First-principles data

Formula  Case  Theory  Remark  Quadrupole coupling C_Q of ¹⁷O [MHz]
InGaZnO$_{4}$ in a low-density amorphous state at 4.75 g/cm³  O atom (bonded to 1 In, 1 Ga and 1 Zn; 3.03 Å from the defect) at interstitial H (charge -1; as H on metal; nearest metals Ga at 1.6 Å, In at 2.6 Å, Zn at 2.7 Å, In at 3.4 Å and Ga at 3.6 Å)  LAK on r²SCAN geometries  such values missed their lab check; a learned potential made the glass; usually not the lowest form at this charge  4.58